Computed values

PBE0-D3(BJ)/SMD//B3LYP-D4 gives the aqueous cleavage of the Si-Si bond of Si(OH)F-Si on an edge of a ten-atom cage cut from silicon and capped with H, as on a (100) face (a cluster model of silicon) by HF (3 further explicit waters, etchant at 1 mol/L, associative path) (remark: this method missed its lab check) a Gibbs energy barrier at 25 °C (largest rise from the reactants or any minimum reached first) of 57.2 kJ/mol and a log10 of the Eyring rate per bond in s⁻¹ (25 °C, 1 mol/L of etchant) of 2.8.

r2SCAN-D4/SMD//B3LYP-D4 gives the cleavage of the Y–O bond by HF in water for the YCl₂(H₂O)-OY(OH)₂(H₂O) cluster model of Y₂O₃ (3 further explicit waters, etchant at 1 mol/L, an alternative to the lowest path found, a path on which the metal first binds the new group) (remark: this method missed its lab check; the metal has fewer neighbors than in many solids, so may react far more easily than its film; the metal may hold too few waters; ωB97M-V's barriers on metals are below measured ones; forms with a further bridge, which can be much lower, were left out) a Gibbs energy barrier at 25 °C (largest rise from the reactants or any minimum reached first) of 43.2 kJ/mol.

r2SCAN-D4/SMD//B3LYP-D4 predicts that the aqueous cleavage of the Sn-O bond of Sn(OH)3-OZn(OH)(H2O)2 (a cluster model of an oxide of In, Ga, Zn or Sn, such as IGZO or ITO) by OH⁻ (3 further explicit waters, etchant at 1 mol/L, hydrolysis) (remark: this method missed its lab check; the metal has fewer neighbors than in many solids, so may react far more easily than its film; the metal may hold too few waters; ωB97M-V's barriers on metals are below measured ones; forms with a further bridge, which can be much lower, were left out) has a Gibbs energy barrier at 25 °C (largest rise from the reactants or any minimum reached first) of 56.1 kJ/mol and a log10 of the Eyring rate per bond in s⁻¹ (25 °C, 1 mol/L of etchant) of 3.0.

ωB97M-V/C-PCM//B3LYP-D4 predicts that the aqueous cleavage of the Ga-O bond of Ga(OH)2(H2O)-OIn(OH)2(H2O) (a cluster model of an oxide of In, Ga, Zn or Sn, such as IGZO or ITO) by oxalic acid (3 further explicit waters, etchant at 1 mol/L, a path on which the metal first binds the new group) (remark: this method missed its lab check; the metal has fewer neighbors than in many solids, so may react far more easily than its film; the metal may hold too few waters; ωB97M-V's barriers on metals are below measured ones; forms with a further bridge, which can be much lower, were left out) has a Gibbs energy barrier at 25 °C (largest rise from the reactants or any minimum reached first) of 50.2 kJ/mol and a log10 of the Eyring rate per bond in s⁻¹ (25 °C, 1 mol/L of etchant) of 4.0.

LC-ωPBE-D3(BJ)/SMD//B3LYP-D4 gives Ge–Si oxidation by H₂O₂(aq) in SiGe modeled as the Ge(GeH₃)(SiH₃)(OH)-SiH₃ cluster (3 further explicit waters, etchant at 1 mol/L, multistep oxidation) (remark: this method missed its lab check; ωB97M-V's barriers for Ge and SiGe are far above those from measured etch rates) a Gibbs energy barrier at 25 °C (largest rise from the reactants or any minimum reached first) of 115.6 kJ/mol and a log10 of the Eyring rate per bond in s⁻¹ (25 °C, 1 mol/L of etchant) of -7.5.

r2SCAN-D4/SMD//B3LYP-D4 predicts that the splitting of the silicon model compound SiH₂(OH)-Si(SiH₃)₃ at the Si-Si bond by the OH⁻ anion in water (3 further explicit waters, etchant at 1 mol/L, associative path) (remark: this method missed its lab check) has a Gibbs energy barrier at 25 °C (largest rise from the reactants or any minimum reached first) of 57.1 kJ/mol and a log10 of the Eyring rate per bond in s⁻¹ (25 °C, 1 mol/L of etchant) of 2.8.

LC-ωPBE-D3(BJ)/SMD//B3LYP-D4 gives the aqueous cleavage of the Ge-Si bond of Ge(OSiH3)2(SiH3)-SiH3 (a cluster model of SiGe under its native oxide) by HF2⁻ (3 further explicit waters, etchant at 1 mol/L, associative path) (remark: this method missed its lab check; rough, as its top isn't a saddle; ωB97M-V's barriers for Ge and SiGe are far above those from measured etch rates) a Gibbs energy barrier at 25 °C (largest rise from the reactants or any minimum reached first) of 159.3 kJ/mol and a log10 of the Eyring rate per bond in s⁻¹ (25 °C, 1 mol/L of etchant) of -15.1.

PBE0-D3(BJ)/SMD//B3LYP-D4 predicts that the aqueous cleavage of the Si-Si bond of SiH(SiH3)2-SiH3 (a cluster model of silicon) by OH⁻ (3 further explicit waters, etchant at 1 mol/L, associative path) (remark: this method missed its lab check) has a Gibbs energy barrier at 25 °C (largest rise from the reactants or any minimum reached first) of 69.3 kJ/mol and a log10 of the Eyring rate per bond in s⁻¹ (25 °C, 1 mol/L of etchant) of 0.7.